Computed values

formula & space group & theory & optical birefringence & index of refraction \\
\hline
Bi(C2O4)(OH) & Pnma & HSE06, of the electrons alone, at long wavelengths & 0.299 & 1.810 \\
LiPb3BiO5 & Cm & HSE06, of the electrons alone, at long wavelengths & 0.235 & 2.100 \\
ZrCl4 & P21/c & r²SCAN, of the electrons alone & 0.056 & 1.898 \\
tetragonal bismuth gallium selenide BiGa$_2$Se$_4$ & P4/nnc & r²SCAN, of the electrons alone, at long wavelengths & 0.066 & 2.829 \\